DFT results

HSE06 on r2SCAN geometries predicts that a Ga atom (neighbours O at 1.85, 1.88 and 1.89 Å; nearest metal Zn at 2.91 Å; 1.8 Å from the defect) with the most spin in its sphere at an O vacancy (charge +1; the missing O was bonded to 2 Ga and 2 Zn; nearest metals Ga at 1.8 Å, Zn at 2.0 Å, Zn at 2.2 Å, Ga at 2.3 Å and Ga at 3.2 Å) in amorphous Ga-Zn oxide (Ga:Zn = 5:1) (remark: a learned potential made the glass; this form is never the stable one in HSE06) has a net s spin on the atom (in its PAW sphere) of 0.134 electrons, a net p spin on the atom (in its PAW sphere) of 0.102 electrons and a net d spin on the atom (in its PAW sphere) of 0.008 electrons.

r2SCAN ΔSCF predicts that an O atom (neighbours Zn at 1.88 Å (which has 4 O), Zn at 2.02 Å (4 O), Zn at 2.02 Å (4 O), In at 2.30 Å (4 O); 2.54 Å from the defect) at an O vacancy holding two H (charge 0; as two H on metals; the missing O was bonded to 2 In, 1 Ga and 1 Zn; nearest metals In at 2.1 Å, Zn at 2.2 Å, Ga at 2.3 Å, In at 2.6 Å and Zn at 3.0 Å) in glassy InGaZnO4 (remark: not checked against measurements; a learned potential made the glass) has a core-level O 1s binding-energy shift (relative to its element's mean in the defect-free film) of -0.74 eV.

optB88-vdW//r2SCAN+rVV10 predicts that tetrakis(tert-butoxo)hafnium adsorbed on clean Ru(0001) (1.57 nm² cell) (remark: not checked against measurements) has a molecular adsorption energy (negative if bound) of -2.38 eV.

r2SCAN ΔSCF on r2SCAN+rVV10 geometries predicts that a Hf atom (in C4H14HfN3; bonded to 3 N, and to 2 O of the surface) of the adsorbed product of the step O-Hf(C5H5)(NMe2)2* + NH3 → O-Hf(NH2)(NMe2)2* + CpH (earlier: HfCp(NMe2)3 binds at O-H and loses NMe2 as HNMe2) on low-cristobalite SiO2 (101) facet terminated by single silanols at 4.9/nm² (coverage 0.61 per nm²) (remark: its lab check passed, but had no case like this; its calibration, in a metal, may not carry over; the product may have lower forms; less sure for a transition metal in a compound) has a core-level Hf 4f7/2 binding energy (from the vacuum level of the adsorbate-free surface, calibrated to one measured line) of 21.08 eV.